hydroxylated α-cristobalite SiO2(101) (single silanols, 4.9 OH/nm²), loss peak (mostly the O-H stretch of weakly hydrogen-bonded OH bonded to Si; the higher in wavenumber of 2 such) in the infrared difference spectrum (after less before, reacting groups only, field normal to the surface, 20 cm-1 line width) of the step O-H* + Ru(EtCp)(dmpd) → O-Ru(EtCp)* + Hdmpd (dmpd = 2,4-dimethylpentadienyl), A_cell = 1.6 nm² by r2SCAN+rVV10 (remark: not checked against measurements; the product may have lower forms) -> per-cell reduction in infrared intensity IIR, from peak height as a single-line equivalent 8.5 km/mol
β-Si3N4(0001) (NH2: 6.0 nm⁻², NH: 6.0 nm⁻²), loss peak (mostly the scissor of NH2 bonded to Si) in the infrared difference spectrum (after less before, reacting groups only, field normal to the surface, 20 cm-1 line width) of the step N-HfCl3* + N2H4 → N-HfCl2(NHNH2)* + HCl (earlier: HfCl4 binds at N-H and loses Cl as HCl), A_cell = 1.5 nm² by r2SCAN+rVV10 (remark: not checked against measurements; the product may have lower forms) -> per-cell reduction in infrared intensity IIR, from peak height as a single-line equivalent 22 km/mol